{"formula": "disordered RuO2/Ru(0001) with 3.8 OH nm⁻², a stand-in for ruthenium's native oxide", "case": "reaction [C4H12NSi]* + Ru(EtCp)2 → EtCp* + [C4H12NSi]Ru(EtCp)* (Ru(EtCp)2 = bis(ethylcyclopentadienyl)ruthenium) at a full inhibitor layer of bis(dimethylamino)dimethylsilane (bound by SiMe2(NMe2)2 + H* → SiC4H12N* + C2H7N; 1.9 per nm²), less one molecule per cell,, 1.57 nm² cell, gas at 10 Pa", "xc": "transition-state theory on r2SCAN+rVV10", "remark": "not checked against measurements; a structure isn't fully relaxed; from a constrained structure, not a true saddle; its electronic state is in doubt; one patch of a glass that a learned potential made; the final products' energy is unknown; with estimated vibrations", "log10 of the site-normalized net reaction rate in s⁻¹ at 150 °C, with competing channels neglected": -51.2, "log10 of the site-normalized net reaction rate in s⁻¹ at 250 °C, with competing channels neglected": -41.6, "log10 of the site-normalized net reaction rate in s⁻¹ at 350 °C, with competing channels neglected": -35.0}
{"formula": "TiN(111) covered by a full O layer sitting where the next N layer would be, one-third H-terminated, with the O-MoOF3* formed by O-H* + MoOF4 → O-MoOF3* + HF", "case": "reaction MoOF3* + H2 → MoHF3(OH)*, 0.93 nm² cell, gas at 10 Pa", "xc": "transition-state theory on rev-vdW-DF2//r2SCAN+rVV10", "remark": "not checked against measurements; the product can fall back, so it assumes a further step that takes 1 s; with estimated vibrations", "log10 of the site-normalized net reaction rate in s⁻¹ at 150 °C, with competing channels neglected": -22.4, "log10 of the site-normalized net reaction rate in s⁻¹ at 250 °C, with competing channels neglected": -20.3, "log10 of the site-normalized net reaction rate in s⁻¹ at 350 °C, with competing channels neglected": -18.9, "log10 of the site-normalized net reaction rate in s⁻¹ at 450 °C, with competing channels neglected": -17.9}